DFT results

Q: What does r2SCAN+D3(BJ)-ATM give for the B(N) defect (site 2 of 2) in AgC₄N₃ [Ima2, #46] (with 16.7% boron)?
A: The calculated largest gap near EF is 1.951 eV and the calculated HOMO-LUMO gap is 1.356 eV.

Q: What does r2SCAN give for ZnHg3V4O14 [C2]?
A: The median energy of optical transitions is 5.801 eV.

Q: What does HSE06 give for V substituting for Ti (site 1 of 3) in Ti5Sn2 [C2/m] (1 in 20)?
A: The electronic density of states near the Fermi level (within about 0.4 eV) is 0.454 states/eV per atom, the total spin magnetic moment of the cell is 0.001 Bohr magnetons and the largest on-site spin moment is 2.571 Bohr magnetons.

Q: What does HSE06 give for the Ag(Ca) defect in CaFeO₂Cl [C2/m, #12] (1 out of 6) (remark: not the ground state)?
A: The calculated HOMO-LUMO gap is 0.968 eV, the total spin magnetic moment of the cell is 29 Bohr magnetons and the largest on-site spin moment is 4.178 Bohr magnetons.

Q: What does PBEsol give for the neutral Si(Se) defect (4-fold site) in ZrTiSi₂Se₂ [P4mm, #99] (vs. pure elements, 24 atoms/cell)?
A: The energy of formation is 1.74 eV.

Q: What does HSE06 give for the neutral Mn(Ta) defect in Ta₃Mn [Pm3̄n, #223] (32-atom supercell, Mn-rich conditions) (remark: doubtful: it includes the strain energy of another functional's geometry)?
A: The energy of formation is 2.67 eV.

Task: estimate the HSE06 result for Ga₈N₂AsP₃Sb₂ [C2, #5].
Answer: E_form -0.31 eV atom⁻¹

Q: What does PBEsol give for BaMnIrAs₂ [I4̄m2, #119] (remark: not the ground state)?
A: The atomic volume is 20.4 A^3/atom.

Q: What does EV93 give for Ni6GeTe2 [I4mm]?
A: The electronic density of states near the Fermi level (within about 0.4 eV) is 0.692 states/eV per atom.

Q: What does HSE06 give for the neutral V(Ba) defect (site 1 of 2) in Ba₃Fe₂SnO₉ [P4/mmm, #123] (vs. pure elements, 30 atoms/cell) (remark: doubtful: it includes the strain energy of another functional's geometry)?
A: The energy of formation is 9.90 eV.

Task: estimate the HSE06 result for a (101̄1)-oriented surface of Eu [P6₃/mmc, #194] (d_slab = 11.6 Å) (remark: doubtful: it includes the strain energy of another functional's geometry).
Answer: specific surface energy 0.41 J m-2

Q: What does BEEF-vdW give for the Al(Si) defect (next to 9 Ir and 1 Ni) in Ir₃NiSi₂ [Pmc2₁, #26] (1 out of 8)?
A: The electronic density of states near the Fermi level (within about 0.4 eV) is 0.617 states/eV per atom.

Q: What does PBEsol give for the Si(Bi) defect in Ti₃Bi [Pm3̄n, #223] (1 out of 8)?
A: The electronic density of states near the Fermi level (within about 0.4 eV) is 1.409 states/eV per atom.

Q: What does r2SCAN+rVV10+SOC give for a neutral Al vacancy (site 1 of 9) in Pt4NiCuAl9 [Cm] (45-atom cell, from the pure elements) (remark: doubtful: it includes the strain energy of another functional's geometry)?
A: The energy of formation is 2.16 eV.

Q: What does HSE06 give for the (11-20) surface of Sr2BiI [R-3m] (4.9 Å film)?
A: The calculated VBM–CBM gap is 1.57 eV.

Q: What does TASK give for the neutral V(Mg) defect (site 2 of 3) in Mg₃Cd₅S₈ [R3m, #160] (periodic cell with 48 atoms)?
A: The total spin magnetic moment of the cell is 1.999 Bohr magnetons and the largest on-site spin moment is 0.299 Bohr magnetons.

Task: estimate the PBEsol result for a (110)-oriented surface of La₂AgCu [P4/mmm, #123] (d_slab = 10.5 Å).
Answer: electron work function 2.82 eV

Task: estimate the TM result for Ga₂Sn₂Bi [I4/mmm, #139] (remark: doubtful: it includes the strain energy of another functional's geometry).
Answer: E_form 0.02 eV atom⁻¹

Task: estimate the HISS result for a (100)-oriented surface of NbNiAs [Pnma, #62] (d_slab = 9.4 Å).
Answer: calculated VBM–CBM gap 0.00 eV

Q: What does MS1 give for a 2D sheet of TaMo₄Se₁₀ [P1, #1] (2 ML)?
A: The electronic density of states near the Fermi level (within about 0.2 eV) is 0.323 states/eV per atom.

Q: What does r2SCAN give for MnIr₃ [Pm3̄m, #221]?
A: The electronic density of states near the Fermi level (within about 0.2 eV) is 1.082 states/eV per atom, the average Fermi velocity is 3.509 10⁵ m/s, the spin polarisation of the electronic states near the Fermi level is 64.47 % and the largest on-site spin moment is 3.300 Bohr magnetons.

Task: estimate the HSE06 result for the Se(N) defect in Hf₂N₂O [I4/mmm, #139] (1 out of 10).
Answer: calculated largest gap near EF 2.558 eV and calculated HOMO-LUMO gap 0.000 eV

Task: estimate the HSE06 result for a (110)-oriented surface of TaNb₉ [P4/mmm, #123] (d_slab = 6.9 Å) (remark: doubtful).
Answer: electronic density of states near the Fermi level (within about 0.2 eV) 1.011 states/eV per atom

Task: estimate the HSE12 result for a (110)-oriented surface of Zr₅Ti₄Ir₄ [I4/m, #87] (d_slab = 7.5 Å).
Answer: electron work function 3.31 eV

Task: estimate the r2SCAN result for a (110)-oriented surface of MoGeSi [P4/mmm, #123] (d_slab = 4.6 Å).
Answer: nearest-neighbor distance averaged over all atoms 2.551 Å, film thickness measured between the outermost atomic centers 2.825 Å and minimum atomic pair distance r_min 2.487 Å

Task: estimate the HSE06 result for the (11-20) surface of InGa2AlP4 [P3m1] (3.9 Å film).
Answer: ionization energy 6.26 eV

Task: estimate the WC result for Si substituting for O (site 1 of 3) in Sr2SnO4 [P42/ncm] (1 in 16) (remark: doubtful: the moment doesn't fit the electron count, so bands are partly filled on this k-mesh).
Answer: total spin magnetic moment of the cell 1.372 Bohr magnetons and largest on-site spin moment 0.655 Bohr magnetons

Q: What does PBEsol give for a (101̄0)-oriented surface of Hf₂VC₃ [P3̄m1, #164] (d_slab = 8.2 Å)?
A: The specific surface energy is 3.17 J m-2.

Task: estimate the PBEsol result for ScRuCoP2 [I-4m2].
Answer: elastic constant C33 350.6 GPa, elastic constant C44 82.54 GPa, VRH Poisson's ratio 0.286, vL (polycrystal) 7.086 km s⁻¹, aggregate shear-wave velocity VS 3.881 km s⁻¹ and elastic Debye temperature θD 542.3 K

Task: estimate the PBEsol result for a (110)-oriented surface of Rb₂NaNiF₆ [Fm3̄m, #225] (d_slab = 11.8 Å).
Answer: electronic density of states near the Fermi level (within about 0.2 eV) 0.342 states/eV per atom, spin polarisation of the electronic states near the Fermi level 99.98 % and largest on-site spin moment 0.910 Bohr magnetons

Task: estimate the PBEsol result for the Si(Al) defect (next to 2 Al and 10 Ni) in Ni₁₃Al₃ [Amm2, #38] (1 out of 6) (remark: doubtful).
Answer: total spin magnetic moment of the cell 1.964 Bohr magnetons

Q: What does r2SCAN+D3(BJ) give for the Sn(Al) defect in AlAs (1 out of 16) (remark: doubtful: the moment doesn't fit the electron count, so bands are partly filled on this k-mesh)?
A: The total spin magnetic moment of the cell is 0.704 Bohr magnetons and the largest on-site spin moment is 0.103 Bohr magnetons.